gas-phase reaction AlH2(iBu) → AlH3 + Me2C=CH2
functional: transition-state theory on ωB97M(2)//PBE0-D3(BJ)
remark: not checked against measurements; the saddle lies below the separated products
log10 of the HPL rate constant k∞ in s⁻¹ at 200 °C: 1.4
log10 of the HPL rate constant k∞ in s⁻¹ at 300 °C: 3.4
log10 of the HPL rate constant k∞ in s⁻¹ at 400 °C: 4.8

ZrO<sub>2</sub>:(Gd,Nb) in the polar Pca2₁ phase, on 6.25% and 6.25% of cation sites respectively, stress-free cell, one SQS of composition Zr<sub>28</sub>Gd<sub>2</sub>Nb<sub>2</sub>O<sub>64</sub>, uniform +P to -P reversal, polar ↔ spacer layers
functional: r²SCAN
remark: the same calculation in r2SCAN+rVV10 missed its lab check; real films switch at far lower fields
E<sub>c</sub>,int from the path's maximum slope, forward direction: 7.0 MV/cm
intrinsic coercive field from the maximum slope of the switching path, backward: 8.6 MV/cm

S at the coincidence interface of Rh(111) with bcc Ta(110), A = 0.75 nm² per solute, coincidence lattice of 6:5 surface meshes, azimuthal rotation 19.5°, Ta strained by -0.4% and -2.4%
functional: r²SCAN
remark: this method missed its lab check; an idealized interface, with no sites tried inside the Ta; the host has moments that may be an artifact; the conductor would break within itself first
Rice-Wang ΔW<sub>sep</sub> per solute, solute retained on the cleaved Rh surface (< 0 embrittling): -2.51 eV
Δ(2γ_int), solute on the Rh fracture surface: -0.54 J m-2

ZrO<sub>2</sub>(-111) (monoclinic, hydroxylated, bridging OH at 4.5 nm⁻²), surface Zr atom (bonded to 6 O, and to O of the adsorbate; 1.6 Å below the adsorbate-free surface's top heavy atom; one of 2 alike) beside intact adsorbed hexafluoroacetylacetone (enol), at a coverage of 0.75/nm²
functional: HSE06 ΔSCF on r2SCAN+rVV10 geometries
remark: its lab check passed, but had no case like this; its calibration, in a metal, may not carry over; at best metastable, as a reacted form is lower; a bond of the surface opens; less sure for a transition metal in a compound
Zr 3d5/2 core ionization energy (relative to the vacuum level of the surface with no adsorbate, calibrated using one experimental peak): 185.93 eV

CH<sub>3</sub>CH<sub>2</sub>CH<sub>2</sub>CH<sub>2</sub>(ads) → CH<sub>3</sub>CH<sub>2</sub>CH<sub>2</sub>CH(ads) + H(ads) on RhAl(110) with mixed Al/Rh termination
functional: RPBE//rev-vdW-DF2
activation energy from the adsorbed reactant: 0.64 eV

gas-phase reaction [Zr(OMe)4]2 → 2 Zr(OMe)4
functional: PBE0-D3(BJ)
remark: not checked against measurements
dissociation enthalpy ΔH at 298 K: 124.6 kJ/mol
reaction entropy at a temperature of 298 K and a pressure of 1 bar: 167 J/(mol K)

amorphous Si2N2O with 1.7 NH2, 3.4 OH and 3.4 NH per nm², etch step (*NH)2(*O)SiF + H2O(g) → (*NH)(*O)SiF(OH) + *NH2 (H2O breaking the Si-N back bond), at the Si that starts bonded to F at 1.59, O at 1.64, N at 1.69 and N at 1.71 Å, whose 1.71 Å bond breaks, 1.18 nm² cell
functional: r2SCAN+rVV10
remark: not checked against measurements; its edge-sharing tetrahedra may be unusually reactive; one patch of a glass that a learned potential made; one site of one small amorphous model; the surface is metastable, as it has a lower form
ΔE<sub>rxn</sub> from isolated reactants to product: -1.07 eV

gaseous propionic acid (EtCOOH), O atom (bonded to H and C), free molecule
functional: r2SCAN ΔSCF on r2SCAN+rVV10 geometries
vacuum-referenced O 1s core-level binding energy calibrated against one experimental peak: 540.01 eV
ΔBE(O 1s) vs. gas-phase H<sub>2</sub>O (reference O bonded to 2 H): 0.11 eV
O 1s binding-energy shift excluding final-state relaxation, relative to O coordinated to 2 H in gaseous H<sub>2</sub>O: 1.25 eV
final-state effect on the O 1s core-electron binding energy shift from O bonded to 2 H in gaseous H<sub>2</sub>O: -1.14 eV